DFT results

polar orthorhombic (Pca21) Hf0.5Zr0.5O2 with Ge on 6.25% of the cation sites ((111) film at -2% biaxial strain, one quasi-random Hf15Zr15Ge2O64 cell) was studied in r2SCAN+rVV10, where its CN_eff(Ge) equals 5.4, its average first-shell bond length of Ge equals 1.901 Å, its CN_eff(Hf) equals 6.5, its average first-shell bond length of Hf equals 2.108 Å, its CN_eff(Zr) equals 6.6 and its average first-shell bond length of Zr equals 2.124 Å.